First-principles data

At the GGA-PBEsol level, Fe5 Nb1 V4 (P4/mmm) shows an electronic DOS in a window of about ±0.2 eV centered on the Fermi energy of 1.034 states/eV per atom, a spin polarization near the Fermi level of 47.73 %, a G$_{H}$ of 82.13 GPa, a modulus of elasticity (Hill average) of 221.5 GPa, a c$_{11}$ of 363.1 GPa and a c$_{12}$ of 163.5 GPa.
At the HSE06 hybrid DFT level, a C1 Ti2(11$\bar{2}$0) slab (P$\bar{3}$m1) (film 9.1 angstroms in thickness) shows an electronic DOS in a window of about ±0.2 eV centered on the Fermi energy of 0.478 states/eV per atom.
According to TM, Nb1 Ta4 W1 (P4/mmm) has an electronic DOS in a window of about ±0.2 eV centered on the Fermi energy of 1.130 states/eV per atom.
At the r2SCAN+SOC level, an As1 Sc4 Te4(010) slab (C2/m) (film 8.0 angstroms in thickness) shows an electronic DOS in a window of about ±0.2 eV centered on the Fermi energy of 0.503 states/eV per atom.
According to r2SCAN+D3(BJ), a two-dimensional structure of Fe1 Ta1 Te2 (P3m1) (2 layers thick) has an electronic DOS in a window of about ±0.2 eV centered on the Fermi energy of 0.209 states/eV per atom, a spin polarization near the Fermi level of -91.90 % and a highest spin moment of any atom of 1.477 Bohr magnetons.
At the TASK level, Ta3W2Mo3 (Immm) shows an electronic DOS in a window of about ±0.2 eV centered on the Fermi energy of 0.424 states/eV per atom.
According to r2SCAN meta-GGA, a C2 S2 Y1 Zr3(11$\bar{2}$0) slab (P3m1) (film 8.6 angstroms in thickness) has an electronic DOS in a window of about ±0.2 eV centered on the Fermi energy of 0.414 states/eV per atom.
According to HSE06 hybrid DFT, a Pt4 W1(110) slab (I4/m) (film 4.4 angstroms in thickness) has an electronic DOS in a window of about ±0.2 eV centered on the Fermi energy of 0.639 states/eV per atom.
At the r2SCAN+D3(BJ)-ATM+SOC level, the (110) surface of Nb3W4Mo (P4mm) (4.5 Å film) shows an electronic DOS in a window of about ±0.2 eV centered on the Fermi energy of 1.196 states/eV per atom.
At the r2SCAN meta-GGA level, a Cr1 Ni5(110) slab (P4/mmm) (film 8.6 angstroms in thickness) shows an electronic DOS in a window of about ±0.2 eV centered on the Fermi energy of 1.209 states/eV per atom, a spin polarization near the Fermi level of -34.20 % and a highest spin moment of any atom of 3.634 Bohr magnetons.
According to HSE06 hybrid DFT, an Ag5 Cu1(110) slab (P4/mmm) (film 4.0 angstroms in thickness) (remark: doubtful) has an electronic DOS in a window of about ±0.2 eV centered on the Fermi energy of 0.262 states/eV per atom.
According to r2SCAN meta-GGA, the (11-20) surface of BaPdAg2 (R-3m) (6.9 Å film) has an electronic DOS in a window of about ±0.2 eV centered on the Fermi energy of 0.550 states/eV per atom.
At the rVV10+SOC level, a two-dimensional structure of Np1 Se3 (P2$_{1}$/m) (2 layers thick) shows an electronic DOS in a window of about ±0.2 eV centered on the Fermi energy of 0.694 states/eV per atom, a highest spin moment of any atom of 2.981 Bohr magnetons and a magnitude of the largest atomic orbital magnetic moment of 2.866 Bohr magnetons.
According to BLYP, an Ir1 Rh1 W2(100) slab (I4/mmm) (film 7.7 angstroms in thickness) has an electronic DOS in a window of about ±0.2 eV centered on the Fermi energy of 0.985 states/eV per atom.
At the DFT-LDA level, a Pd5 Se1(010) slab (C2/m) (film 6.5 angstroms in thickness) shows an electronic DOS in a window of about ±0.2 eV centered on the Fermi energy of 0.933 states/eV per atom.
At the SOGGA level, HfAuAg (P4/mmm) shows an electronic DOS in a window of about ±0.2 eV centered on the Fermi energy of 0.504 states/eV per atom.